DFT results

(101) surface of α-cristobalite SiO2 with a single-silanol density of 4.9 nm⁻², etch step (*O)3SnF + H2O(g) → (*O)2SnF(OH)···*OH (H2O adding across the Sn-O back bond; Sn in place of the reacting Si atom), 1.63 nm² surface cell by transition-state theory on HSE06-D3(BJ)//r2SCAN+rVV10 with a CCSD(T) cluster correction (remark: r2SCAN+rVV10 missed its lab check on barriers) -> common logarithm of the rate in s⁻¹ per empty site for crossing the barrier from the gas at 1 Torr and 250 °C 2.6, common logarithm of the rate in s⁻¹ per empty site for crossing the barrier from the gas at 1 Torr and 600 °C 2.3, log10 k (k in s⁻¹, reaction from the adsorbed state, 25 °C) 1.3, log10 k (k in s⁻¹, reaction from the adsorbed state, 250 °C) 6.3, log10 k (k in s⁻¹, reaction from the adsorbed state, 600 °C) 9.1
clean p(2×2)-reconstructed Si(100) surface with buckled dimers, etch step CHF3(g) → CHF2 (on 1 Si) + F (on 1 Si) (CHF3 breaking its C-F bond), 1.18 nm² surface cell by transition-state theory on HSE06-D3(BJ)//r2SCAN+rVV10 (remark: not checked against measurements) -> log10 of the pseudo-first-order rate constant in s⁻¹ per free site, from the gas at 1 Torr and 25 °C -7.2, log10 of the pseudo-first-order rate constant in s⁻¹ per free site, from the gas at 1 Torr and 250 °C -3.3, log10 of the pseudo-first-order rate constant in s⁻¹ per free site, from the gas at 1 Torr and 600 °C -1.0, log10 of the surface reaction rate constant in s⁻¹ at 25 °C, from the adsorbed state -0.5, log10 of the surface reaction rate constant in s⁻¹ at 250 °C, from the adsorbed state 4.7, log10 of the surface reaction rate constant in s⁻¹ at 600 °C, from the adsorbed state 7.5
clean Si(001)-2×1 covered by a two-atomic-layer Ge overlayer, reaction Si2H6(g) → Si2H5* + H* (dissociative adsorption) at the two atoms of one dimer (bare Ge and bare Ge), 2.36 nm² surface cell by transition-state theory on RPBE//r2SCAN+rVV10 (remark: r2SCAN+rVV10 missed its lab check on barriers) -> lg(r/s⁻¹) per free surface site, gas → TS, 1 Torr, 400 °C -5.0, lg(r/s⁻¹) per free surface site, gas → TS, 1 Torr, 600 °C -3.4, lg(r/s⁻¹) per free surface site, gas → TS, 1 Torr, 800 °C -2.4, lg(r/s⁻¹) per free surface site, gas → TS, 1 Torr, 1000 °C -1.7
H-covered GaP(001)-2×2, reaction GaCH3(g) + H* → GaH(CH3)* (insertion in a surface bond) at a surface P atom, a single H on every dimer, surface cell of 1.18 nm² by transition-state theory on r2SCAN+rVV10 (remark: not checked against measurements) -> lg(r/s⁻¹) per free surface site, gas → TS, 1 Torr, 550 °C 4.5, lg(r/s⁻¹) per free surface site, gas → TS, 1 Torr, 700 °C 4.3, log10 of the surface reaction rate constant in s⁻¹, starting from the adsorbed state, at 400 °C 9.3, log10 of the surface reaction rate constant in s⁻¹, starting from the adsorbed state, at 550 °C 10.0, log10 of the surface reaction rate constant in s⁻¹, starting from the adsorbed state, at 700 °C 10.4